Relaxed structures from a DFT study of these cases:
- a Si dangling bond (backed by three Si, a model of the Pb1 centre) with added S near the interface of Si4O5N2 on Si(001)
- a Si dangling bond (backed by three Si, a model of the Pb1 centre) near the interface of Si4O5N2 on Si(001)

They can include metastable forms and reference structures, such as a clean host or a free molecule. Learned potentials proposed many of the starting structures, and made any amorphous part.

A periodic cell (H5N22O54SSi154, charge +1), relaxed in r2SCAN:
236
Lattice="11.5491 0 0 0 11.5491 0 -0.5436 -0.5228 28.8671" pbc="T T T"
O 10.865 7.162 0.13
S 1.542 8.976 0.201
O 0.398 0.036 0.342
O 3.33 11.502 0.356
Si 9.285 3.853 0.548
Si 10.292 11.491 0.499
Si 2.211 3.584 0.644
O 5.27 5.984 0.59
Si 4.758 7.506 0.625
Si 4.973 11.295 0.605
Si 5.205 3.264 0.809
Si 9.443 7.431 0.968
Si 1.867 0.015 1.107
Si 2.515 7.471 1.235
O 5.81 8.112 1.697
Si 9.533 1.821 1.818
Si 9.563 9.586 1.903
Si 5.513 1.461 2.143
Si 5.513 5.189 2.053
Si 1.759 5.484 2.113
Si 9.353 5.52 2.217
Si 5.618 9.677 2.21
Si 1.84 1.948 2.314
Si 1.72 9.554 2.341
Si 7.587 1.741 3.285
Si 11.321 1.881 3.425
Si 7.397 5.598 3.446
Si 7.656 9.674 3.383
Si 3.68 5.531 3.515
Si 11.346 5.563 3.46
Si 11.276 9.458 3.52
Si 3.729 1.73 3.643
Si 3.745 9.497 3.611
Si 7.5 7.624 4.697
Si 7.589 -0.059 4.82
Si 7.499 3.652 4.764
Si 11.344 7.504 4.823
Si 11.349 11.457 4.784
Si 3.717 3.672 4.945
Si 11.36 3.707 4.888
Si 3.691 7.5 4.853
Si 3.621 11.388 4.974
Si 9.395 7.54 6.145
Si 9.471 -0.102 6.205
Si 1.745 3.68 6.24
Si 5.652 3.673 6.242
Si 9.406 3.702 6.194
Si 1.733 7.532 6.179
Si 5.637 7.568 6.172
Si 1.671 11.412 6.227
Si 5.639 11.395 6.184
Si 1.705 9.468 7.531
Si 9.439 9.481 7.518
Si 5.606 1.741 7.576
Si 1.729 1.763 7.595
Si 9.451 1.789 7.586
Si 1.743 5.627 7.576
Si 5.641 5.638 7.553
Si 9.412 5.638 7.553
Si 5.609 9.479 7.551
Si 3.673 1.744 8.918
Si 7.519 1.741 8.936
Si 3.693 5.636 8.917
Si 11.352 5.633 8.927
Si 3.642 9.493 8.87
Si 7.53 9.489 8.912
Si 11.355 9.481 8.904
Si 11.371 1.768 8.953
Si 7.523 5.638 8.953
Si -0.175 -0.167 10.313
Si 3.653 -0.173 10.285
Si 7.516 -0.165 10.325
Si -0.174 3.689 10.285
Si 3.68 3.673 10.254
Si 7.506 3.675 10.263
Si -0.176 7.585 10.275
Si 3.654 7.596 10.256
Si 7.524 7.585 10.285
Si 9.429 3.635 11.601
Si 1.768 3.655 11.632
Si 5.59 3.681 11.626
Si 9.458 7.605 11.629
Si 5.575 7.66 11.613
Si 1.76 -0.176 11.69
Si 5.557 -0.165 11.665
Si 9.452 -0.16 11.681
Si 1.743 7.558 11.658
Si 9.473 5.605 12.831
Si 5.529 5.692 12.845
Si 5.556 1.755 13.016
Si 1.75 5.582 12.96
Si 1.742 1.753 13.057
Si 9.438 1.757 13.05
Si 1.799 9.459 13.083
Si 5.608 9.521 13.115
Si 9.444 9.491 13.076
Si 7.51 5.768 14.037
Si -0.222 5.429 14.242
Si 3.687 5.668 14.308
Si -0.19 1.704 14.437
Si 7.475 1.719 14.378
Si 3.668 1.808 14.437
Si -0.158 9.415 14.4
Si 3.707 9.456 14.531
Si 7.55 9.622 14.515
Si 7.321 3.852 15.282
Si -0.133 7.355 15.521
Si 7.522 7.542 15.585
Si 3.604 3.803 15.747
Si -0.19 -0.24 15.809
Si 3.729 -0.103 15.819
Si -0.271 3.607 15.834
Si 3.725 7.468 15.873
Si 7.616 -0.018 16.058
Si 9.058 3.848 16.746
Si 5.617 4.438 16.798
Si 9.479 7.075 16.769
Si 5.772 6.791 16.943
Si 1.675 6.871 16.926
Si 1.741 0.17 17.027
H 1.722 1.669 17.037
Si 1.695 4.364 17.066
Si 5.574 -0.047 17.314
N 9.276 5.419 17.404
Si 9.675 -0.046 17.478
O 8.296 2.75 17.779
O 1.356 7.839 18.223
O 5.355 10.102 18.206
O 6.036 3.947 18.345
N 5.646 1.335 18.436
N 9.765 7.623 18.407
O 10.235 1.107 18.537
O 1.975 3.699 18.549
O 6.273 6.967 18.501
O 9.468 10.224 18.456
Si 6.895 2.592 18.611
Si 9.691 5.995 18.94
Si 1.838 -0.064 19.363
O 11.123 5.427 19.448
Si 9.38 8.925 19.416
Si 4.419 9.928 19.548
N 3.554 -0.114 19.616
O 3.406 8.655 19.555
Si 1.798 8.364 19.682
Si 4.534 1.309 19.798
Si 7.127 7.053 19.879
Si 10.861 1.31 20.04
N 1.039 1.476 19.953
Si 1.915 3.027 20.03
N 7.791 8.655 20.006
O 7.395 2.317 20.116
N 8.474 5.913 20.117
N 1.178 9.979 20.053
N 3.476 2.513 20.575
O 1.347 7.09 20.672
O 7.551 -0.308 20.799
Si 0.436 5.689 20.804
O 10.362 9.011 20.758
O 5.404 9.693 20.809
O 10.601 -0.017 20.921
O 10.14 2.492 20.894
H 6.135 6.825 20.93
O 1.319 4.287 20.971
Si 7.008 9.738 21.058
Si 7.041 1.176 21.238
Si -0.111 10.177 21.179
N 5.361 1.148 21.354
Si 9.003 5.633 21.721
N 10.741 5.86 22.018
H 2.893 0.508 22.094
Si 3.869 1.601 22.076
O 8.616 4.147 22.226
Si 9.247 2.664 22.26
O 7.994 1.639 22.46
O 8.084 6.674 22.561
O 7.311 9.264 22.595
O 0.535 10.338 22.672
Si 7.213 7.81 23.3
O 5.621 7.432 23.353
O 10.172 2.449 23.561
O 3.925 2.042 23.651
H 1.393 4.924 23.687
Si 10.951 6.173 23.7
O 10.755 7.763 24.024
Si 0.994 10.866 24.159
H 7.04 4.38 24.284
N 0.862 5.511 24.318
O 3.193 8.067 24.349
O 2.498 -0.083 24.381
O 9.655 5.532 24.461
O 0.033 0.527 24.614
Si 4.687 7.508 24.671
Si 3.562 1.032 24.912
Si 10.483 1.657 24.926
N 7.818 7.741 24.905
N 7.086 4.941 25.124
N 0.853 9.463 25.137
O 4.576 6.016 25.343
Si 8.362 6.074 25.279
Si 10.873 8.739 25.317
O 4.903 0.272 25.417
O 9.771 9.909 25.436
O 9.196 0.926 25.593
Si 2.177 8.497 25.562
N 5.365 8.616 25.807
O 11.026 2.748 25.979
Si 1.345 5.565 25.973
Si 7.05 8.826 26.017
N 7.266 10.55 26.021
O 3.018 1.942 26.143
Si 5.715 5.138 26.125
Si 8.892 11.021 26.233
O 1.815 7.086 26.299
O 2.471 4.476 26.398
Si 5.93 -0.077 26.635
O 2.958 9.422 26.627
O 10.828 7.858 26.674
N 5.089 3.668 26.773
N 8.824 6.113 26.913
Si 3.397 3.287 26.996
N -0.005 5.233 26.994
Si 4.441 9.111 27.148
O 6.493 1.297 27.293
Si -0.398 3.595 27.335
O 6.255 6.042 27.377
Si 10.412 6.455 27.386
O 7.44 8.37 27.537
O 9.236 11.025 27.829
Si 6.077 2.756 27.901
Si 7.6 6.779 27.914
N 5.099 10.539 27.87
O 0.718 2.839 28.222
O 4.303 7.87 28.174
O 9.878 3.563 28.299
O 7.416 3.467 28.464
N 3.196 3.007 28.73

A periodic cell (H5N22O54SSi154, charge +2, net moment 1 μB), relaxed in r2SCAN:
236
Lattice="11.5491 0 0 0 11.5491 0 -0.5436 -0.5228 28.8671" pbc="T T T"
O 10.864 7.164 0.132
S 1.539 8.979 0.207
O 0.397 0.037 0.349
O 3.33 11.504 0.363
Si 9.283 3.856 0.547
Si 10.291 11.493 0.497
Si 2.21 3.581 0.641
O 5.277 5.983 0.594
Si 4.762 7.504 0.623
Si 4.973 11.296 0.601
Si 5.204 3.264 0.805
Si 9.441 7.431 0.964
Si 1.866 0.013 1.109
Si 2.516 7.465 1.224
O 5.804 8.112 1.706
Si 9.532 1.824 1.822
Si 9.56 9.586 1.905
Si 5.515 1.462 2.144
Si 5.514 5.187 2.054
Si 1.76 5.483 2.114
Si 9.354 5.522 2.22
Si 5.616 9.679 2.211
Si 1.839 1.948 2.317
Si 1.72 9.549 2.344
Si 7.587 1.741 3.287
Si 11.321 1.882 3.427
Si 7.398 5.597 3.448
Si 7.654 9.675 3.384
Si 3.68 5.531 3.514
Si 11.348 5.563 3.46
Si 11.274 9.46 3.52
Si 3.73 1.729 3.642
Si 3.741 9.499 3.611
Si 7.5 7.625 4.699
Si 7.589 -0.058 4.824
Si 7.501 3.653 4.767
Si 11.346 7.506 4.826
Si 11.35 11.455 4.79
Si 3.717 3.673 4.946
Si 11.362 3.708 4.891
Si 3.693 7.5 4.854
Si 3.623 11.388 4.978
Si 9.396 7.539 6.145
Si 9.471 -0.103 6.207
Si 1.747 3.678 6.24
Si 5.652 3.671 6.242
Si 9.407 3.701 6.195
Si 1.736 7.531 6.18
Si 5.637 7.566 6.172
Si 1.673 11.412 6.231
Si 5.639 11.396 6.187
Si 1.711 9.465 7.537
Si 9.44 9.48 7.519
Si 5.607 1.743 7.58
Si 1.731 1.763 7.599
Si 9.452 1.79 7.587
Si 1.744 5.625 7.576
Si 5.641 5.637 7.553
Si 9.414 5.637 7.552
Si 5.612 9.479 7.552
Si 3.675 1.741 8.921
Si 7.521 1.74 8.936
Si 3.694 5.634 8.916
Si 11.354 5.633 8.925
Si 3.649 9.492 8.875
Si 7.531 9.488 8.911
Si 11.356 9.481 8.903
Si 11.372 1.766 8.953
Si 7.525 5.635 8.95
Si -0.173 -0.168 10.31
Si 3.656 -0.172 10.29
Si 7.518 -0.165 10.322
Si -0.172 3.689 10.282
Si 3.679 3.674 10.254
Si 7.508 3.675 10.259
Si -0.173 7.583 10.271
Si 3.658 7.59 10.258
Si 7.526 7.582 10.281
Si 9.431 3.631 11.597
Si 1.766 3.655 11.632
Si 5.593 3.678 11.624
Si 9.46 7.606 11.624
Si 5.582 7.657 11.616
Si 1.758 -0.176 11.691
Si 5.564 -0.167 11.668
Si 9.455 -0.163 11.675
Si 1.744 7.561 11.656
Si 9.476 5.604 12.82
Si 5.525 5.686 12.843
Si 5.557 1.758 13.015
Si 9.44 1.753 13.043
Si 1.752 5.586 12.953
Si 1.743 1.753 13.055
Si 1.801 9.459 13.083
Si 5.609 9.519 13.114
Si 9.445 9.491 13.07
Si 7.517 5.765 14.037
Si -0.223 5.431 14.241
Si 3.685 5.669 14.312
Si -0.191 1.702 14.438
Si 7.483 1.713 14.38
Si 3.667 1.806 14.439
Si -0.161 9.418 14.401
Si 3.708 9.458 14.532
Si 7.555 9.622 14.514
Si 7.311 3.849 15.275
Si -0.128 7.356 15.517
Si 7.519 7.542 15.577
Si 3.6 3.801 15.743
Si -0.186 -0.24 15.808
Si 3.728 -0.103 15.82
Si -0.265 3.609 15.822
Si 3.726 7.472 15.872
Si 7.617 -0.021 16.058
Si 9.056 3.847 16.748
Si 5.614 4.439 16.8
Si 9.48 7.073 16.772
Si 5.773 6.795 16.946
Si 1.674 6.875 16.933
Si 1.74 0.169 17.033
H 1.716 1.668 17.03
Si 1.696 4.365 17.073
Si 5.573 -0.046 17.319
N 9.278 5.417 17.398
Si 9.68 -0.047 17.485
O 8.291 2.751 17.77
O 1.352 7.846 18.221
O 5.354 10.1 18.201
O 6.037 3.948 18.34
N 5.643 1.337 18.432
N 9.763 7.622 18.404
O 10.232 1.111 18.536
O 1.975 3.692 18.547
O 6.28 6.967 18.496
O 9.47 10.219 18.451
Si 6.893 2.59 18.612
Si 9.689 5.995 18.944
Si 1.838 -0.065 19.372
O 11.123 5.427 19.442
Si 9.379 8.924 19.419
O 3.406 8.653 19.547
Si 4.419 9.926 19.548
N 3.554 -0.115 19.611
Si 1.797 8.365 19.684
Si 4.532 1.309 19.801
Si 7.126 7.053 19.883
Si 10.86 1.31 20.045
N 1.037 1.474 19.952
Si 1.915 3.025 20.034
N 7.79 8.655 20.006
O 7.399 2.314 20.112
N 8.472 5.911 20.115
N 1.178 9.979 20.055
N 3.475 2.512 20.575
O 1.346 7.088 20.666
O 7.551 -0.308 20.793
Si 0.434 5.689 20.804
O 10.365 9.008 20.755
O 5.404 9.691 20.806
O 10.597 -0.021 20.915
O 10.141 2.493 20.895
H 6.126 6.824 20.926
O 1.315 4.286 20.966
Si 7.008 9.738 21.06
Si 7.043 1.175 21.239
Si -0.112 10.176 21.183
N 5.362 1.15 21.352
Si 9.001 5.634 21.724
N 10.739 5.862 22.016
H 2.897 0.504 22.092
Si 3.87 1.601 22.079
O 8.612 4.147 22.222
Si 9.247 2.666 22.263
O 7.997 1.638 22.458
O 8.08 6.679 22.554
O 7.312 9.267 22.594
O 0.533 10.339 22.673
Si 7.212 7.813 23.301
O 5.62 7.436 23.352
O 10.172 2.455 23.563
O 3.926 2.043 23.651
H 1.371 4.891 23.697
Si 10.951 6.173 23.7
O 10.758 7.762 24.03
Si 0.993 10.868 24.161
H 7.037 4.38 24.286
N 0.862 5.509 24.316
O 3.192 8.073 24.349
O 2.498 -0.082 24.378
O 9.65 5.532 24.454
O 0.032 0.53 24.611
Si 4.685 7.511 24.669
Si 3.561 1.032 24.913
Si 10.482 1.659 24.927
N 7.818 7.742 24.905
N 7.084 4.943 25.124
N 0.852 9.467 25.14
O 4.574 6.019 25.343
Si 8.361 6.074 25.278
Si 10.873 8.74 25.321
O 4.902 0.273 25.418
O 9.769 9.909 25.437
O 9.195 0.929 25.593
Si 2.176 8.499 25.561
N 5.366 8.617 25.808
O 11.026 2.749 25.981
Si 1.344 5.566 25.97
Si 7.05 8.828 26.017
N 7.266 10.552 26.022
O 3.016 1.942 26.143
Si 5.713 5.141 26.124
Si 8.892 11.023 26.231
O 1.811 7.088 26.297
O 2.469 4.478 26.399
Si 5.931 -0.075 26.633
O 2.955 9.421 26.632
O 10.829 7.864 26.681
N 5.087 3.67 26.774
N 8.825 6.113 26.913
Si 3.396 3.289 26.992
N -0.005 5.235 26.995
Si 4.441 9.112 27.146
O 6.493 1.298 27.295
Si -0.4 3.597 27.334
O 6.254 6.043 27.379
Si 10.412 6.458 27.386
O 7.441 8.372 27.538
O 9.236 11.028 27.829
Si 6.077 2.758 27.896
Si 7.599 6.78 27.91
N 5.098 10.541 27.871
O 0.715 2.84 28.225
O 4.306 7.874 28.178
O 9.879 3.563 28.304
O 7.413 3.469 28.469
N 3.195 3.007 28.73

A periodic cell (H5N22O54SSi154, charge +1), relaxed in r2SCAN:
236
Lattice="11.5491 0 0 0 11.5491 0 -0.5436 -0.5228 28.8671" pbc="T T T"
O 10.882 7.21 0.064
Si 9.286 3.88 0.516
O 3.585 11.279 0.47
Si 2.197 3.647 0.61
O 5.002 6.074 0.56
Si 4.503 7.612 0.627
Si 5.215 11.237 0.685
Si 9.702 11.425 0.658
Si 5.205 3.317 0.794
Si 9.471 7.403 0.94
Si 2.105 10.806 0.936
O 1.217 0.634 1.004
Si 2.208 7.847 1.083
O 5.499 8.058 1.848
Si 9.414 1.883 1.869
Si 1.736 5.66 1.917
Si 5.418 5.289 1.988
Si 9.58 9.478 2.029
Si 5.508 1.509 2.138
Si 1.661 1.864 2.072
Si 9.373 5.517 2.218
Si 5.651 9.621 2.351
Si 1.998 9.445 2.733
Si 7.512 1.764 3.363
Si 11.291 1.886 3.42
Si 7.36 5.613 3.381
Si 11.398 5.597 3.404
Si 3.582 1.64 3.493
Si 3.598 5.602 3.451
Si 7.671 9.591 3.492
Si 11.394 9.508 3.58
Si 3.906 9.563 3.942
Si 11.338 -0.052 4.82
Si 3.604 3.65 4.796
Si 7.458 3.699 4.767
Si 11.352 7.511 4.827
Si 7.515 7.554 4.761
Si 7.586 -0.068 4.855
Si 11.337 3.746 4.851
Si 3.738 7.466 4.94
Si 3.667 -0.041 5.097
Si 9.466 -0.085 6.237
Si 1.716 3.678 6.212
Si 5.557 3.669 6.169
Si 9.386 3.73 6.179
Si 1.74 7.537 6.199
Si 5.662 7.515 6.247
Si 9.421 7.521 6.176
Si 1.669 -0.101 6.264
Si 5.67 -0.091 6.27
Si 1.702 9.481 7.541
Si 9.438 9.482 7.529
Si 1.714 1.795 7.617
Si 5.624 1.803 7.611
Si 9.444 1.822 7.592
Si 1.735 5.619 7.574
Si 5.629 5.584 7.578
Si 9.42 5.629 7.58
Si 5.608 9.481 7.563
Si 3.671 1.761 8.928
Si 3.68 5.625 8.928
Si 11.358 5.625 8.946
Si 3.64 9.497 8.879
Si 7.528 9.494 8.922
Si 11.354 9.487 8.915
Si 7.53 1.787 8.965
Si 11.36 1.79 8.97
Si 7.522 5.609 8.969
Si -0.181 -0.157 10.318
Si 3.651 -0.165 10.287
Si 7.513 -0.15 10.323
Si -0.174 3.696 10.317
Si 3.676 3.676 10.278
Si 7.525 3.685 10.315
Si -0.175 7.587 10.281
Si 3.648 7.594 10.259
Si 7.516 7.577 10.281
Si 9.441 3.642 11.643
Si 5.59 3.685 11.646
Si 9.453 7.602 11.628
Si 5.572 7.659 11.614
Si 1.757 -0.171 11.693
Si 5.556 -0.159 11.666
Si 9.447 -0.153 11.686
Si 1.769 3.654 11.656
Si 1.741 7.558 11.665
Si 9.477 5.617 12.854
Si 5.53 5.697 12.857
Si 5.556 1.754 13.026
Si 1.751 5.587 12.973
Si 1.742 1.749 13.072
Si 9.441 1.754 13.069
Si 1.798 9.462 13.085
Si 5.607 9.523 13.113
Si 9.44 9.491 13.073
Si 7.51 5.774 14.05
Si -0.218 5.434 14.258
Si 3.688 5.672 14.317
Si 7.474 1.717 14.388
Si 3.67 1.805 14.447
Si -0.161 9.414 14.399
Si -0.187 1.699 14.452
Si 3.707 9.456 14.532
Si 7.549 9.621 14.516
Si 7.319 3.852 15.286
Si -0.13 7.36 15.531
Si 7.521 7.548 15.597
Si 3.606 3.803 15.75
Si -0.189 -0.248 15.815
Si 3.733 -0.109 15.825
Si -0.27 3.606 15.841
Si 3.728 7.47 15.879
Si 7.618 -0.023 16.062
Si 9.058 3.847 16.747
Si 5.617 4.439 16.803
Si 9.48 7.077 16.775
Si 1.679 6.87 16.93
Si 1.743 0.16 17.03
H 1.722 1.659 17.042
Si 5.772 6.792 16.952
Si 1.699 4.361 17.068
Si 5.579 -0.055 17.317
N 9.271 5.419 17.403
Si 9.678 -0.055 17.483
O 8.298 2.748 17.781
O 1.363 7.835 18.23
O 5.363 10.095 18.213
O 6.035 3.944 18.348
N 5.649 1.33 18.434
N 9.773 7.614 18.417
O 10.237 1.097 18.543
O 1.987 3.686 18.545
O 6.27 6.962 18.512
O 9.473 10.214 18.461
Si 6.896 2.59 18.61
Si 9.692 5.985 18.94
Si 1.843 -0.073 19.364
O 11.127 5.41 19.435
Si 9.39 8.917 19.423
N 3.558 -0.124 19.619
O 3.416 8.645 19.566
Si 4.427 9.919 19.555
Si 1.806 8.356 19.687
Si 4.537 1.3 19.796
Si 7.132 7.043 19.885
Si 10.868 1.301 20.044
N 1.045 1.468 19.954
Si 1.924 3.018 20.027
N 7.8 8.643 20.012
O 7.394 2.316 20.117
N 8.476 5.896 20.119
N 1.186 9.97 20.056
N 3.485 2.506 20.575
O 1.355 7.075 20.673
O 7.559 -0.313 20.788
Si 0.439 5.674 20.79
O 10.372 9.007 20.765
O 5.414 9.684 20.816
O 10.612 -0.024 20.93
O 10.139 2.482 20.893
H 6.145 6.817 20.942
O 1.327 4.28 20.959
Si 7.02 9.733 21.056
Si 7.042 1.168 21.231
Si -0.098 10.171 21.185
N 5.363 1.129 21.349
Si 9.013 5.618 21.72
N 10.748 5.853 22.001
H 2.884 0.517 22.099
Si 3.878 1.593 22.077
O 8.638 4.136 22.25
Si 9.249 2.643 22.262
O 7.986 1.631 22.458
O 8.097 6.66 22.569
O 7.34 9.268 22.594
O 0.564 10.34 22.672
Si 7.244 7.815 23.3
O 5.651 7.445 23.363
O 10.17 2.379 23.554
O 3.972 2.019 23.653
H 1.619 5.445 23.658
Si 10.96 6.234 23.667
O 10.725 7.851 23.856
H 7.001 4.439 24.242
Si 1.048 10.848 24.158
N 0.873 5.61 24.324
O 2.553 -0.109 24.386
O 3.224 8.074 24.369
O 9.701 5.584 24.478
O 0.086 0.506 24.628
Si 4.721 7.527 24.684
Si 3.607 1.018 24.919
Si 10.534 1.635 24.928
N 7.858 7.753 24.905
N 7.09 4.956 25.107
N 0.89 9.429 25.12
Si 10.895 8.722 25.217
O 4.594 6.032 25.342
Si 8.374 6.075 25.272
O 4.956 0.274 25.445
O 9.836 9.911 25.482
Si 2.222 8.497 25.601
O 9.286 0.919 25.692
N 5.414 8.632 25.816
O -0.486 2.774 25.925
Si 1.364 5.587 25.982
Si 7.096 8.832 26.022
O 3.043 1.93 26.134
Si 5.721 5.144 26.124
N 7.338 10.56 26.05
Si 8.959 11.006 26.277
O 2.481 4.47 26.361
O 1.908 7.079 26.352
O 10.799 7.702 26.449
O 3.028 9.474 26.606
Si 6.002 -0.051 26.652
N 5.097 3.668 26.753
N 8.797 6.054 26.92
Si 3.399 3.286 26.983
N 0.008 5.212 26.982
Si 4.501 9.161 27.159
O 6.565 1.329 27.3
Si -0.372 3.574 27.304
Si 10.397 6.409 27.326
O 6.238 6.04 27.395
O 7.495 8.36 27.537
Si 6.089 2.783 27.892
Si 7.593 6.76 27.913
N 5.23 10.55 27.894
O 9.298 10.969 27.924
O 0.761 2.825 28.153
O 4.385 7.975 28.234
O 9.905 3.498 28.281
O 7.422 3.528 28.44
S 0.722 8.799 28.57
N 3.198 3.009 28.709

A periodic cell (H5N22O54SSi154, charge +1), relaxed in HSE06:
236
Lattice="11.5491 0 0 0 11.5491 0 -0.5436 -0.5228 28.8671" pbc="T T T"
O 10.871 7.159 0.132
S 1.545 8.959 0.277
O 0.398 0.027 0.367
O 3.326 11.494 0.382
Si 10.296 11.491 0.525
Si 9.291 3.845 0.558
O 5.261 5.996 0.623
Si 4.967 11.296 0.618
Si 2.216 3.615 0.659
Si 4.782 7.524 0.656
Si 5.193 3.277 0.819
Si 9.454 7.433 0.969
Si 1.867 0.035 1.13
Si 2.551 7.496 1.316
O 5.855 8.13 1.699
Si 9.543 1.823 1.841
Si 9.57 9.585 1.923
Si 5.511 1.469 2.147
Si 5.512 5.191 2.074
Si 1.779 5.495 2.155
Si 9.363 5.521 2.221
Si 5.629 9.685 2.225
Si 1.848 1.974 2.323
Si 1.707 9.608 2.388
Si 7.589 1.742 3.294
Si 11.33 1.888 3.442
Si 7.663 9.677 3.402
Si 3.692 5.518 3.55
Si 7.408 5.598 3.457
Si 11.351 5.567 3.478
Si 3.749 9.471 3.619
Si 11.266 9.463 3.555
Si 3.733 1.721 3.653
Si 7.507 7.624 4.709
Si 7.594 -0.053 4.834
Si 11.349 -0.084 4.803
Si 7.505 3.652 4.775
Si 11.347 7.503 4.844
Si 11.366 3.71 4.905
Si 3.7 7.488 4.878
Si 3.727 3.656 4.968
Si 3.625 11.373 4.979
Si 9.473 -0.095 6.221
Si 9.41 3.704 6.207
Si 1.738 7.529 6.195
Si 9.398 7.54 6.161
Si 5.647 7.564 6.188
Si 1.677 11.409 6.236
Si 5.641 11.393 6.191
Si 1.752 3.678 6.253
Si 5.663 3.668 6.258
Si 1.711 9.468 7.542
Si 9.444 9.485 7.528
Si 5.614 1.736 7.587
Si 1.736 1.76 7.604
Si 9.455 1.793 7.6
Si 1.75 5.625 7.589
Si 5.649 5.635 7.565
Si 9.416 5.638 7.565
Si 5.617 9.479 7.561
Si 3.679 1.743 8.925
Si 7.524 1.74 8.948
Si 3.7 5.636 8.927
Si 11.358 5.633 8.935
Si 3.649 9.494 8.877
Si 7.536 9.491 8.921
Si 11.36 9.483 8.912
Si 11.378 1.767 8.962
Si 7.529 5.637 8.965
Si -0.169 -0.167 10.32
Si 3.659 -0.173 10.292
Si 7.523 -0.166 10.335
Si -0.166 3.69 10.291
Si 3.686 3.673 10.259
Si 7.512 3.674 10.27
Si -0.171 7.587 10.28
Si 3.66 7.598 10.262
Si 7.53 7.587 10.293
Si 9.436 3.636 11.604
Si 1.774 3.658 11.635
Si 5.596 3.68 11.629
Si 9.465 7.609 11.633
Si 5.581 7.664 11.616
Si 1.765 -0.174 11.695
Si 5.563 -0.164 11.67
Si 9.459 -0.159 11.688
Si 1.748 7.562 11.662
Si 9.482 5.607 12.83
Si 5.534 5.692 12.841
Si 5.562 1.757 13.018
Si 1.757 5.586 12.961
Si 1.747 1.757 13.059
Si 9.444 1.761 13.053
Si 1.803 9.461 13.088
Si 5.614 9.522 13.12
Si 9.449 9.493 13.081
Si 7.515 5.771 14.028
Si -0.215 5.435 14.242
Si 3.696 5.67 14.304
Si -0.184 1.712 14.437
Si 7.481 1.722 14.378
Si 3.673 1.812 14.436
Si -0.153 9.42 14.405
Si 3.712 9.457 14.533
Si 7.555 9.626 14.519
Si 7.329 3.859 15.276
Si -0.127 7.357 15.524
Si 7.529 7.539 15.575
Si 3.61 3.808 15.74
Si -0.186 -0.23 15.806
Si 3.73 -0.099 15.816
Si -0.267 3.617 15.83
Si 3.737 7.464 15.866
Si 7.617 -0.011 16.059
Si 9.061 3.857 16.744
Si 5.623 4.443 16.787
Si 9.48 7.072 16.765
Si 5.784 6.793 16.94
Si 1.689 6.87 16.918
Si 1.743 0.191 17.019
H 1.726 1.691 17.008
Si 1.702 4.368 17.058
Si 5.57 -0.035 17.314
N 9.283 5.423 17.41
Si 9.678 -0.037 17.475
O 8.291 2.752 17.762
O 1.387 7.833 18.22
O 5.352 10.118 18.206
O 6.035 3.947 18.329
N 5.641 1.346 18.429
N 9.754 7.632 18.399
O 9.469 10.229 18.442
O 10.234 1.109 18.54
O 1.976 3.708 18.542
O 6.29 6.976 18.493
Si 6.894 2.596 18.599
Si 9.69 6.01 18.943
Si 1.841 -0.049 19.355
Si 9.382 8.937 19.408
O 11.119 5.45 19.456
Si 4.421 9.946 19.549
N 3.555 -0.099 19.611
O 3.416 8.671 19.562
Si 1.811 8.372 19.676
Si 4.533 1.324 19.792
N 1.041 1.488 19.944
Si 7.135 7.072 19.875
Si 10.867 1.312 20.04
Si 1.915 3.041 20.023
N 7.797 8.673 20.007
N 1.188 9.988 20.038
O 7.398 2.316 20.101
N 8.479 5.935 20.124
N 3.472 2.522 20.572
O 1.353 7.104 20.67
O 10.376 9.022 20.738
O 7.551 -0.298 20.822
Si 0.439 5.708 20.805
O 5.408 9.712 20.806
O 10.619 -0.017 20.915
O 10.146 2.479 20.91
H 6.137 6.849 20.924
O 1.319 4.304 20.96
Si 7.009 9.748 21.063
Si 7.038 1.191 21.232
Si -0.095 10.18 21.168
N 5.359 1.168 21.341
Si 9.01 5.649 21.725
N 10.746 5.884 22.023
H 2.898 0.511 22.088
Si 3.868 1.609 22.07
O 8.639 4.157 22.218
Si 9.248 2.668 22.268
O 7.98 1.665 22.456
O 8.077 6.675 22.568
O 7.302 9.261 22.594
O 0.549 10.336 22.662
Si 7.204 7.811 23.302
O 5.614 7.436 23.362
O 3.933 2.04 23.646
O 10.149 2.443 23.583
H 1.404 4.956 23.678
Si 10.948 6.182 23.707
O 10.753 7.766 24.051
Si 0.996 10.866 24.151
H 7.045 4.38 24.305
N 0.854 5.508 24.32
O 2.49 -0.065 24.377
O 3.197 8.063 24.36
O 9.648 5.542 24.457
O 0.02 0.515 24.601
Si 4.69 7.509 24.684
Si 3.564 1.038 24.91
Si 10.48 1.645 24.938
N 7.805 7.748 24.909
N 7.092 4.949 25.138
N 0.859 9.465 25.133
Si 8.362 6.087 25.279
Si 10.881 8.742 25.339
O 4.894 0.265 25.423
O 4.591 6.021 25.359
O 9.77 9.899 25.478
O 9.204 0.914 25.619
Si 2.177 8.491 25.566
N 5.361 8.618 25.823
O 11.038 2.724 25.997
Si 1.34 5.56 25.972
Si 7.044 8.83 26.027
N 7.262 10.553 26.042
O 3.035 1.956 26.139
Si 5.727 5.144 26.143
O 1.811 7.079 26.294
Si 8.891 11.016 26.265
O 2.469 4.478 26.399
Si 5.916 -0.08 26.645
O 2.95 9.407 26.64
O 10.856 7.863 26.695
N 5.094 3.678 26.79
N 8.833 6.134 26.909
Si 3.402 3.298 27
N -0.013 5.228 26.987
Si 4.434 9.107 27.163
O 6.464 1.296 27.305
Si -0.405 3.592 27.34
O 6.27 6.038 27.399
Si 10.42 6.46 27.389
O 7.438 8.373 27.543
Si 6.068 2.755 27.917
Si 7.613 6.787 27.916
N 5.086 10.537 27.882
O 9.227 11.025 27.861
O 4.291 7.875 28.197
O 0.705 2.869 28.257
O 9.861 3.555 28.288
O 7.408 3.44 28.499
N 3.192 3.024 28.733
